First-principles data

cobalt atom replacing molybdenum next to a missing sulfur atom in a free-standing 2H-MoS2 monolayer by DFT-HSE06 (remark: may be a broken-symmetry spin state; such sites, shapes and spins missed their lab check) -> total spin magnetization for charge state +1 0.0 μB
one Ne atom on free-standing monolayer h-BN with a single B vacancy, in its physisorption well by HSE06-D3(BJ) on r2SCAN+rVV10 geometries -> total spin magnetic moment 1 μB, size of the largest atomic moment that opposes the main one (in its PAW sphere) 0.58 μB, size of the largest atomic moment (in its PAW sphere) 0.62 μB, theoretical Γ-point band gap (71-atom sheet supercell) 2.19 eV
Re_Zr in free-standing monolayer 1T-ZrS2 by DFT-HSE06 (remark: such sites, shapes and spins missed their lab check) -> total spin magnetization for charge state +2 1 μB, distance from Re to the nearest S atom, charge state q = +2 2.15 angstrom, Bader charge on Re (q = +2) 1.52 e, total spin magnetization for charge state +1 2 μB, total spin magnetization for charge state 0 3 μB, distance from Re to the nearest S atom, charge state q = 0 2.45 angstrom
Be atom occupying the B lattice site of a freestanding h-BN single layer by DFT-HSE06 (remark: such sites, shapes and spins missed their lab check) -> total spin magnetization for charge state +1 2 μB, distance from Be to the nearest N atom, charge state q = +1 1.56 angstrom, Bader charge on Be (q = +1) 1.69 e, total spin magnetization for charge state 0 1 μB, distance from Be to the nearest N atom, charge state q = 0 1.54 angstrom, Bader charge on Be (q = 0) 1.70 e
free-standing 1T-SnS2 monolayer with an C interstitial inside the layer by DFT-HSE06 (remark: the same atoms are lower as another defect; such sites, shapes and spins missed their lab check) -> total spin magnetization for charge state -2 0.0 μB, distance from C to the nearest S atom, charge state q = -2 1.75 angstrom, Bader charge on C (q = -2) -0.79 e
C on Si's site near the interface of nitrided SiO2 on 4H-SiC(11-20), 3.7 Å into the 4H-SiC from interface 2, at a site bonded to 4 C by DFT-HSE06 (remark: one site in one model) -> total spin moment in charge state -2 0.00 μB, d_min of the C atom (bond to C, q = -2) 1.58 angstrom, intrinsic atomic orbital (IAO) partial charge of C in charge state -2 -0.26 e
single Si atom on freestanding 1L h-BN with one V_N defect, the relaxed defect's two sides differ, and one is called the upper, at the transition state for passing through by RPBE-D3(0) on r2SCAN+rVV10 geometries -> total spin magnetic moment 1 μB
Ge_Sn in free-standing monolayer SnO by DFT-HSE06 (remark: such sites, shapes and spins missed their lab check) -> total spin magnetization for charge state 0 0.0 μB, distance from Ge to the nearest O atom, charge state q = 0 1.94 angstrom, Bader charge on Ge (q = 0) 1.31 e, total spin magnetization for charge state -1 1 μB, distance from Ge to the nearest O atom, charge state q = -1 1.87 angstrom, Bader charge on Ge (q = -1) 1.30 e